{"compound": "AuCuSn2", "system": "(10-10)-oriented film, thickness of about 8 Å, with substitution of the outermost Sn by Ag", "method": "DFT-PBE", "mean nearest-neighbor separation [angstrom]": 2.627, "thickness between the outermost atoms [angstrom]": 5.276, "dNN between a substituted site and the rest of the film [angstrom]": 2.619}
{"compound": "CrB-type ZrNi(010) surface", "system": "19.7 Å thick", "method": "DFT-r2SCAN", "DOS within ~0.2 eV of EF [states/eV per atom]": 0.704}